DFT results

M05-2X predicts that Mg3Te2S (space group Cc) has a calculated band gap of 5.19 eV. r2SCAN gives Bi2TaNbO8 (space group C2) a density of 8.627 g/cm³, a mean distance to the nearest neighbour of 1.987 Å, a lattice constant a of 7.124 Å, a lattice constant b of 11.22 Å, a lattice constant c of 5.064 Å and a β of the conventional cell of 128.8 °. HSE06 predicts that Hf$_2$CS (space group R3m) (remark: doubtful: it includes the strain energy of another functional's geometry) has an energy of formation of -1.46 eV/atom. AK13 predicts that Rb$_2$MgI$_2$Cl$_2$ (space group I4/mmm) has a mean electronic relative permittivity of 2.369, a long-wavelength refractive index (mean over directions) of 1.539 and a birefringence (extraordinary less ordinary index) of -0.082. PET-OMAD-S (machine-learned potential) predicts that CaMgSi (calcium magnesium silicide) (space group F$\bar{4}$3m) has a lowest optical phonon at the zone centre (negative if imaginary) of 221.9 cm⁻¹. r2SCAN gives ordered In$_{0.25}$Ga$_{0.75}$P (space group Pmm2) (remark: without LO-TO splitting) a top optical phonon of 383 cm-1. rSCAN gives ScCuSi (space group P6$_3$/mmc) ((0001) plane strained biaxially by +1.6%) a volume of 16.1 Å³/atom. PBEsol predicts that Sc2HfGa (space group P4/mmm) has an elastic Debye temperature of 333.6 K.